Crystal  Symmetry  System  Functional  Remark  Smallest-magnitude principal value of the ¹⁷O hyperfine tensor [MHz]  ¹⁷O HFC principal value Aii (second largest in magnitude) [MHz]  Oxygen-17 hyperfine interaction tensor eigenvalue farthest from zero [MHz]  Core-polarization contribution to the ¹⁷O isotropic hyperfine coupling constant [MHz]
HfO2  Pca21  C on O's site next to Si on Hf's site, charge +1, spin 1/2, on the O site with 4 Hf at a mean 2.18 Å, about C1 symmetry, nucleus: O with 3 Hf at 2.07 to 2.13 Å, 2.67 Å from the atom with the most spin  hybrid DFT (HSE06)  the electron may be partly the host's own  -16.1  -16.3  -31.0  3.65
HZO  Pc  Cr incorporated on the Hf sublattice, polar orthorhombic phase, Hf and Zr in alternate (001) planes, charge -1, spin 3/2, about C1 symmetry, nucleus: O with 2 Zr at 2.08 to 2.21 Å, 1 Cr at 2.21 Å and 1 Hf at 2.24 Å, 2.21 Å from the atom with the most spin  hybrid DFT (HSE06)  -  -1.32  -2.65  -4.36  0.12
rocksalt magnesia  -  pair made of Ti incorporated on the Mg sublattice and Al incorporated on the Mg sublattice, charge +1, spin 1, about C2v symmetry, nucleus: O with 5 Mg at 2.05 to 2.11 Å and 1 Ti at 2.17 Å, 2.17 Å from the atom with the most spin, mean of 2 alike  hybrid DFT (HSE06)  -  1.33  -2.11  3.84  1.26
alpha-Al2O3  R-3c  Cr on Al's site, charge -1, spin 2, about C1 symmetry, nucleus: O with 3 Al at 1.79 to 1.91 Å and 1 Cr at 2.04 Å, 2.04 Å from the atom with the most spin  hybrid DFT (HSE06)  -  -6.61  -7.08  -9.65  1.07
beta-Ga2O3  C2/m  Fe on Ga's site next to Sn on Ga's site, charge +1, spin 5/2, on the Ga site with 6 O at a mean 2.00 Å and the Ga site with 6 O at a mean 2.00 Å, about C1 symmetry, nucleus: O with 2 Ga at 1.84 to 1.94 Å and 1 Fe at 1.96 Å, 1.96 Å from the atom with the most spin  hybrid DFT (HSE06)  -  -9.19  -11.9  -18.1  3.60
cubic Y2O3  Ia-3  Hf on Y's site next to Zr on Y's site, charge +1, spin 1/2, on the Y site with 6 O at a mean 2.28 Å and the Y site with 6 O at a mean 2.28 Å, about C1 symmetry, nucleus: O with 1 Hf at 2.09 Å, 1 Zr at 2.21 Å and 2 Y at 2.37 to 2.44 Å, 2.21 Å from the atom with the most spin  hybrid DFT (HSE06)  -  -9.01  -9.16  -21.3  2.24
monoclinic zirconium dioxide  -  pair made of Ta incorporated on the Zr sublattice and Sr incorporated on the Zr sublattice, charge 0, spin 1/2, about C1 symmetry, nucleus: O with 1 O at 2.09 Å and 4 Zr at 2.22 to 2.47 Å, 2.09 Å from the atom with the most spin  hybrid DFT (HSE06)  this charge is never the stable one  -8.86  -9.97  -220  60.3
hafnon (hafnium orthosilicate)  -  pair made of Ti incorporated on the Hf sublattice and N incorporated on the O sublattice, charge 0, spin 1/2, about Cs symmetry, nucleus: O with 1 Si at 1.64 Å, 1 Ti at 2.02 Å and 1 Hf at 2.30 Å, 2.91 Å from the atom with the most spin, mean of 2 alike  hybrid DFT (HSE06)  -  -1.06  -1.28  -8.88  1.96
rutile titania  P42/mnm  Ru incorporated on the Ti sublattice, charge +2, spin 1, about C2 symmetry, nucleus: O with 3 Ti at 1.93 to 1.99 Å, 3.98 Å from the atom with the most spin, mean of 2 alike  hybrid DFT (HSE06)  -  -0.02  -0.06  -1.68  0.33
tetragonal rutile stannic oxide  -  pair made of N incorporated on the O sublattice and Al incorporated on the Sn sublattice, charge -1, spin 1/2, about C2v symmetry, nucleus: O with 1 Al at 1.97 Å and 2 Sn at 2.04 to 2.05 Å, 2.79 Å from the atom with the most spin, mean of 4 alike  hybrid DFT (HSE06)  -  -0.60  -0.70  -7.19  1.52
tetragonal SrTiO3  I4/mcm  Pt on Ti's site, charge -1, spin 1/2, about C1 symmetry, nucleus: O with 1 Ti at 1.79 Å, 1 Pt at 2.17 Å and 3 Sr at 2.54 to 2.77 Å, 2.17 Å from the atom with the most spin  hybrid DFT (HSE06)  some of the distortion may be the host's own  -118  -118  -167  12.4
A-lanthana  -  pair made of Y incorporated on the La sublattice and Sr incorporated on the La sublattice, charge 0, spin 1/2, about C1 symmetry, nucleus: O with 1 Y at 2.24 Å, 1 Sr at 2.45 Å, 2 La at 2.45 to 2.68 Å and 1 O at 2.49 Å, 2.49 Å from the atom with the most spin  hybrid DFT (HSE06)  a lower, rearranged state exists  15.0  15.9  -165  52.4